Computed values

near-interfacial V_O defect with one N atom added, a-HfO2 on a-In2O3 (0.0 Å into the amorphous HfO2 from interface 1) was studied in HISS (remark: one site in one model; a lower state of another sort isn't counted; a lower structure may be missing; the defect moves or rebonds away from this site; includes a wider rearrangement of the stack; its depth differs with its charge; not checked against measurements), where its passivation reaction energy (negative if exothermic) exchanging atoms with N2 molecules (Fermi level at mid-gap of amorphous In2O3) equals 0.82 eV and its passivation reaction energy (negative if exothermic) from NH3, releasing 3/2 H2 (Fermi level at mid-gap of amorphous In2O3) equals 2.04 eV.

an O vacancy with added N near the interface of amorphous SiO2 on amorphous InGaZnO4 (2.2 Å into the amorphous InGaZnO4 from interface 2) was studied in r2SCAN meta-GGA (remark: one site in one model; the defect moves or rebonds away from this site; an unsure charge correction; a lower structure may be missing; the passivant doesn't stay bonded at the defect; includes a wider rearrangement of the stack; not checked against measurements), where its passivation reaction energy (negative if exothermic) exchanging atoms with N2 molecules (Fermi level at mid-gap of amorphous InGaZnO4) equals 1.43 eV and its passivation reaction energy (negative if exothermic) from NH3, releasing 3/2 H2 (Fermi level at mid-gap of amorphous InGaZnO4) equals 2.42 eV.

Within HSE06+D3(BJ), an O vacancy plus N close to the interface between amorphous Al2O3 and a MoS2 monolayer (1.5 Å into the amorphous Al2O3 from interface 1) (remark: one site in one model; includes a wider rearrangement of the stack; a lower structure may be missing; its depth differs with its charge; not checked against measurements) is found to have a passivation reaction energy (negative if exothermic) exchanging atoms with N2 molecules (Fermi level at mid-gap of monolayer MoS2) of 2.41 eV and a passivation reaction energy (negative if exothermic) from NH3, releasing 3/2 H2 (Fermi level at mid-gap of monolayer MoS2) of 3.53 eV.